a tunnelling model on HSE06 + spin-orbit coupling predicts that As for Si in plane 5 (site 3, with 4 Si as neighbours) at a contact of amorphous Ti0.50Si0.50 on Si, wide sample 2 has a log10 of the contact resistivity in Ω cm² of -9.46. a tunnelling model on HSE06 + spin-orbit coupling predicts that Sb for Si in plane 1 (site 2, with 2 Ti, 2 Ge and 2 Si as neighbours) at a contact of amorphous Ti0.33(Si,Ge)0.67 on Si0.5Ge0.5, sample 4 has a log10 of the contact resistivity in Ω cm² of -9.10. a tunnelling model on r2SCAN (VASP, relaxed, cells: 2, spin orbit: False) gives substitutional Sn on Si site 1 of plane 4, with 4 Si nearest neighbors, in sample 2 of an amorphous Zr0.50Si0.50 contact to Si a log10 of the contact resistivity in Ω cm² of -9.14. a tunnelling model on r2SCAN (VASP, relaxed) gives substitutional S on Si site 1 of plane 2, with 4 Si nearest neighbors, in sample 17 of an amorphous Ti0.50Si0.50 contact to Si a log10 of the contact resistivity in Ω cm² of -9.37.